As measured, unstrained Ag3Sb (phase not stated) has a band gap of 0 eV (metallic, no gap). At the PBE level, Ag3Sb [Pmm2] (+1% biaxial strain in the (001) plane) shows a computed VBM–CBM gap of 0.00 eV.